TiCr3Pd12 (P4/mmm) / DFT-r2SCAN / total magnetic moment per atom: 0.00 μB/atom